{"formula": "CaPdSn3", "sg": "I4mm", "case": "without spin polarization", "xc": "DFT (r2SCAN)", "bulk modulus K [GPa]": 66}
{"formula": "Bi6TeO12", "sg": "R-3", "xc": "DFT (r2SCAN)", "bulk modulus K [GPa]": 70}